With LDA, we obtain for rutile-phase TiO2 containing 1 Al in place of Ti and 1 F in place of O per 8 formula units (lowest arrangement found, (110) film at 0% biaxial strain, space group Cm, the ideal rutile cell's axes a ≤ b, single domain at 0 K and fixed strain) (remark: the same calculation in r2SCAN+rVV10 missed its lab check; the cell is polar, so this may be a frozen ferroelectric's response; undoped rutile TiO2 comes out much too soft) an average static dielectric constant of 95.1, a total (electronic + ionic) out-of-plane dielectric constant of 102, a static dielectric tensor component εaa of 85.6, a static relative permittivity along the b axis of 85.6 and a c-axis static dielectric constant of 114.
Calculations on gaseous Zn(C2H5)Cl with PBE0-D3(BJ) yield a Zn-C bond length (central atom to ligand) of 1.925 Å, a Zn-Cl bond length (central atom to ligand) of 2.094 Å, a q_IAO(Zn) of the central atom of 1.21 e and a Bader charge on the central Zn of 0.91 e.
With rev-vdW-DF2, we obtain for the reaction MoNI3* → MoNI2* + I* on Mo/N-terminated β-Mo2N(001) (remark: this method puts whole depositions too far uphill; the program warned about an electronic state) a reaction energy with each species adsorbed separately of -0.45 eV.
Calculations on slip by 1/3[-12-10] on (10-10) in CdS (P63mc) (between atomic planes 2.32 Å apart, under 3% compressive strain along the plane's normal, counting the work against that constant stress) with HSE06 on r2SCAN geometries (remark: not checked against measurements) yield a γ_usf with in-plane atomic positions held fixed and relaxation along the plane normal of 621 mJ/m².